Simulation summary

Task: estimate the DFT-r2SCAN result for Zr₃NiP₂ [No. 62].
Answer: magnetization M 0.00 μ_B/atom

Q: What does DFT-HSE06 give for Cs₃KLi₂(PO₄)₂ [No. 1]?
A: The computed energy band gap is 6.52 eV.

Q: What does DFT-r2SCAN give for the CsLi₂Au₄(001) surface [No. 123]?
A: The work function is 1.58 eV.

Q: What does RPBE give for the Ta₂Ru₄SnGe(011̄2) surface [No. 164]?
A: The DFT-RPBE adsorption energy E_ads of O is -0.97 eV.

Task: estimate the HSEsol result for a neutral O vacancy in BaLaAlHfO6 [F-43m] (O-rich).
Answer: formation energy E_f 6.48 eV

Q: What does G0W0@r2SCAN give for KCdF₃ (potassium cadmium trifluoride) [No. 62] (start: r²SCAN)?
A: The lowest direct QP gap from one-shot GW starting from r2SCAN is 7.93 eV and the direct QP gap minus fundamental QP gap (G_0W_0 from r2SCAN) is 0.04 eV.

Q: What does r2SCAN+rVV10 give for KSr₄GaAs₂Te₃ [No. 84]?
A: The crystal density is 4.40 g/cm³, the energy relative to the most stable decomposition products is 72 meV atom⁻¹ and the cohesive energy is 3.76 eV/atom.

Q: What does DFT-r2SCAN give for Sc4IrGa12 [Im-3m] (face: (1 0 0))?
A: The average surface energy of the equilibrium crystal shape is 1.20 J m⁻², the flatness of the Wulff construction is 1, the equilibrium crystal shape (ECS) elongation is 1, the equilibrium crystal shape (ECS) sphericity Ψ is 0.97, the E_form (5 nm NP) is -0.407 eV/atom and the area fraction of {100} facets in the Wulff shape is 11 %.